First-principles data

Formula & Symmetry & Case & Functional & Remark & Overall reaction energy per removed atom [eV] \\
\hline
HfF4(100) & - & reaction Hf* + 4 F* + 4 Hacac(g) → Hf vacancy + Hf(acac)4(g) + 4 HF(g) at a top Hf atom (originally bonded to 6 F), 1.52 nm² cell & r2SCAN+rVV10 & this method missed its lab check on which materials etch & 3.60 \\
bulk CoCl$_{2}$ crystal & R-3m & etch reaction CoCl2(s) + 2 Hhfac(g) → Co(hfac)2(g) + 2 HCl(g) & ωB97M-V//r2SCAN+rVV10 & only r2SCAN+rVV10 has a lab check's verdict; another spin state is close in energy & 1.64 \\
unmodified β-Ga$_{2}$O$_{3}$(010) surface & - & reaction Ga* + 3 Htfac(g) → Ga vacancy holding 3 H + Ga(tfac)3(g) (tfac = trifluoroacetylacetonate) at a top Ga atom (originally bonded to 3 O), A = 1.37 nm² per surface cell & rev-vdW-DF2//r2SCAN+rVV10 & r2SCAN+rVV10 missed its lab check on which materials etch; the surface is metastable, as it has a lower form & -3.62 \\
bulk InF3 & R-3c & etch reaction InF3(s) + 2 HCOOH(g) → InF(HCOO)2(g) + 2 HF(g) & HSE06-D3(BJ)//r2SCAN+rVV10 & only r2SCAN+rVV10 has a lab check's verdict & 2.29 \\